{"compound": "ordered Ga₀.₅Al₀.₅Sb", "space_group": "Pmm2", "method": "DFT (PBEsol)", "formation energy [eV/atom]": -0.1}
{"compound": "C₂Ga₂MnMo₃", "space_group": "P3m1", "method": "DFT (r2SCAN)", "formation energy [eV/atom]": -0.2}
{"compound": "MgVBr6", "space_group": "R-3", "method": "DFT (PBEsol)", "formation energy [eV/atom]": -1.1}
{"compound": "IrNTi₃", "space_group": "Pm3̄m", "method": "DFT (r2SCAN)", "formation energy [eV/atom]": -1.2}
{"compound": "MoS₈Sn₃", "space_group": "P3m1", "method": "r2SCAN+rVV10", "formation energy [eV/atom]": -0.6}
{"compound": "GeIr₃Mn₂", "space_group": "P6₃/mmc", "method": "PET-OMat-S (machine-learned potential)", "remark": "not the ground state", "formation energy [eV/atom]": 0.0}
{"compound": "Br₂Pb₃Te₂", "space_group": "C2/m", "method": "DFT (LDA)", "remark": "doubtful: it includes the strain energy of another functional's geometry", "formation energy [eV/atom]": -0.7}
{"compound": "O₇Pb₃Sn₂", "space_group": "R3̄c", "method": "DFT (LDA)", "remark": "doubtful: it includes the strain energy of another functional's geometry", "formation energy [eV/atom]": -1.5}
{"compound": "TlBiCl6", "space_group": "R-3m", "method": "DFT (PBEsol)", "formation energy [eV/atom]": -0.6}
{"compound": "Hg2Be4S3Se3", "space_group": "P3m1", "method": "DFT (r2SCAN)", "formation energy [eV/atom]": -0.7}
{"compound": "Ba₂MnO₃", "space_group": "P3̄m1", "method": "DFT (PBEsol)", "formation energy [eV/atom]": -2.0}
{"compound": "ordered Cu₂Si₀.₅Ge₀.₅S₃", "space_group": "P1", "method": "DFT (r2SCAN)", "formation energy [eV/atom]": -0.5}